compound	space group	case	functional	result
hexagonal Ag₃Y₂In₃	P6̄m2	-	DFT (LDA)	D(E) averaged from about 0.2 eV below to about 0.2 eV above E_F 0.535 states/eV per atom
TiSiSe2	Pmm2	on the lattice of TiSiS2	rev-vdW-DF2	total DOS at the Fermi energy 0.488 states/eV per atom; mean Fermi velocity ⟨v_F⟩ 3.122 10⁵ m/s